Calculated properties

formula & case & theory & remark & result \\
\hline
amorphous InGaZnO4 of low density (5.24 g/cm³) & Ga atom (bonded to 5 O; 3.86 Å from the defect) at an O vacancy (charge 0; the missing O was bonded to 1 Ga and 2 Zn; nearest metals Zn at 1.4 Å, Zn at 1.6 Å, Ga at 1.6 Å, Zn at 3.5 Å and Ga at 3.6 Å) & DFT-r2SCAN & such values missed their lab check; a learned potential made the glass; the sign means little, as η is near 1 & C_Q(⁷¹Ga) 8.5 MHz; quadrupolar asymmetry 0.99 \\
H adsorbed on clean Ru(0001), coverage 5.3 nm⁻² & removal of one surface atom as Ru(g), A = 0.76 nm² per surface cell & r2SCAN+rVV10 & not checked against measurements; an upper bound & minimum removal energy over the sites sampled, any ligands coming from the surface 8.14 eV \\
monolayer phosphorene (free-standing) containing Br_P & - & DFT-HSE06 & not checked against measurements & formation energy when neutral (from solid Br and black P) 0.93 eV; formation energy when neutral (with P from the monolayer itself and the rest from the elements) 0.94 eV \\
amorphous SiO2 with 1.4 free OH per nm² & etch step (*O)3Si(OH) + HF(g) + H2O(g) → (*O)2SiF(OH) + *OH + H2O(g) (HF breaking the Si-O back bond, with H2O as the proton's relay), at the Si that starts bonded to O at 1.62, O at 1.63, O at 1.65 and O at 1.66 Å, whose 1.66 Å bond breaks, 1.45 nm² cell & RPBE//r2SCAN+rVV10 & not checked against measurements; one patch of a glass that a learned potential made; one site of one small amorphous model; the surface is metastable, as it has a lower form & ΔE (separated reactants → adsorbed products) -1.54 eV \\